rhombohedral boron subphosphide in R-3m / GGA-PBEsol / static k value 7.9
weberite-type La<sub>3</sub>NbO<sub>7</sub> in Pnma / GGA-PBEsol / static k value 31.9
orthorhombic CFN in Pmmn / r2SCAN+D3(BJ) / static k value 3.2
orthorhombic InAl<sub>5</sub>NAs<sub>5</sub> in Pmm2 / GGA-PBEsol (remark: doubtful) / static k value 14.6
cubic CsSrH<sub>3</sub> in Pm-3m, [001] axis strained uniaxially by +1% / GGA-PBEsol / static k value 18.6
orthorhombic Ba<sub>2</sub>ScNbO<sub>6</sub> in Amm2, (010) plane strained biaxially by -1.5% / GGA-PBEsol (remark: doubtful) / static k value 33.5; vs experiment: unstrained Ba2ScNbO6 (phase not stated): static permittivity = 35.7 (ceramic, microwave)
monoclinic LuHOSe in P2<sub>1</sub>/m / GGA-PBEsol / static k value 14.0
rhombohedral KLiNb<sub>2</sub>S<sub>6</sub> in R3 / GGA-PBEsol (remark: doubtful) / static k value 43.0
Zn3V2O8 in C2/m / GGA-PBEsol / static k value 12.2
tetragonal Pb<sub>2</sub>MgSi<sub>2</sub>O<sub>7</sub> in P-42<sub>1</sub>m / GGA-PBEsol / static k value 17.4
triclinic C<sub>5</sub>H<sub>4</sub>P<sub>2</sub>O<sub>3</sub>Se<sub>2</sub> in P-1 / r2SCAN+D4 / static k value 4.5
orthorhombic Cu<sub>3</sub>BrI<sub>2</sub> in Imm2 / GGA-PBEsol (remark: doubtful) / static k value 8.2